DFT results

amorphous InGaZnO4 of low density (5.24 g/cm³), Zn atom (with a share of the trapped electrons; neighbours O at 1.97, 2.09 and 2.11 Å; nearest metal Ga at 2.49 Å; 1.76 Å from the defect) at an O vacancy (charge 0; the missing O was bonded to 1 In, 1 Ga and 1 Zn; nearest metals Ga at 1.4 Å, Zn at 1.8 Å, In at 2.2 Å, Zn at 3.0 Å and In at 3.5 Å) by DFT (r2SCAN) (remark: such values missed their lab check; a learned potential made the glass) => ⁶⁷Zn quadrupolar coupling constant C_Q 26.9 MHz, EFG asymmetry parameter η 0.69